- ordered Rb0.5K0.5Ba3 (P-6m2), neutral missing Ba atom (VBa) (site 2 of 2), 24-atom supercell, elemental reference states: PBEsol formation energy 0.80 eV